Ni5Al3 (No. 65) was studied in r2SCAN meta-GGA, where its volume equals 11 A^3/atom.
Within r2SCAN+rVV10, In2TeS2 (No. 160) is found to have a net magnetization of 0.0 Bohr magnetons per atom.